PBE+D3(BJ) run on CuInSe2 (P3m1) (remark: doubtful: it includes the strain energy of another functional's geometry) finished: E_form = -0.31 eV atom⁻¹ [measured: CuInSe2 (I-42d): formation enthalpy = -200 kJ/mol]
r2SCAN meta-GGA run on NbSiAs (P4/nmm), vanadium at the niobium position, 1 out of 8 finished: cell parameter a = 3.490 Å, c lattice constant = 7.866 Å, mean distance between the dopant and its 9 nearest neighbours = 2.642 Å, lattice volume change on a per-atom basis = -1.339 %
GGA-PBEsol run on In₆N₅P (P3m1) finished: N(E) within ~0.4 eV of E_F = 0.065 states/eV per atom
GGA-PBEsol run on MgSiN₂ (R-3m), (10-10) surface, thickness t = 4.9 Å finished: γ_surf = 2.41 J/m²
r2SCAN+D3(BJ)-ATM run on Pt2Ge (I4/mmm) finished: V/N = 16.5 Å3/atom
PET-MAD-S 1.6 (machine-learned potential) run on CsRbPtI₆ (F-43m) finished: bulk modulus K = 10 GPa
HSE06@PBE run on 1T-HfSe₂, two-dimensional structure, 4L finished: ionization potential = 5.97 eV
DFT-LDA run on ZnAl2S4 (I-4), Ge substituting for Al (site 1 of 2), 10% Ge finished: computed widest gap in the density of states around E_F = 1.784 eV, computed gap between the highest occupied and lowest unoccupied levels = 0.122 eV [measured: undoped ZnAl2S4 (layered hexagonal): band gap = 4.36 eV]
SCAN run on Cu3Pt (Pm-3m), (111) surface, 10.6 Å film finished: N(E) within ~0.2 eV of E_F = 0.390 states/eV per atom
PBE+D3(BJ) run on HfZrSe₂Te₂ (P2/m), two-dimensional structure, 1 ML finished: N(E) within ~0.2 eV of E_F = 0.191 states/eV per atom
PET-MAD-S 1.6+D3(BJ) (machine-learned potential) run on InSbSeTe₂ (R3m), two-dimensional structure, 2L finished: cleavage energy E_cl = 0.39 J/m²
DFT-LDA run on PbHgSe₂ (R3m), two-dimensional structure, 3L finished: computed minimum vertical band gap = 0.417 eV